Calculated properties

Calculations on Cd on the Sn site in rutile tin dioxide [P4_2/mnm] (ground-state configuration in each charge state) with r2SCAN meta-GGA (remark: the supercell may bias an open shell's anisotropy; not checked against measurements) yield a lowest principal value of the elastic dipole (positive if it expands the crystal) (charge -1, Fermi level at the valence band top) of 5.5 eV, a middle principal value of the elastic dipole (positive if it expands the crystal) (charge -1, Fermi level at the valence band top) of 10.4 eV and a highest principal value of the elastic dipole (positive if it expands the crystal) (charge -1, Fermi level at the valence band top) of 11.9 eV.
With HSE06 hybrid DFT, we obtain for N-on-O substitution close to the Al2O3/Al0.25Ga0.75N(0001) heterointerface (depth 1.0 Å in the amorphous Al2O3 from interface 1 (Ga-polar (0001) Al0.25Ga0.75N/a-Al2O3), site with 2 Al and 1 Ga neighbours) (remark: one site in one model; a metastable level; not converged with the cell's size; this method missed its lab check; includes rebonding) a mass-weighted displacement ΔQ between the charge states (+1/0) of 9.9 amu^½ Å.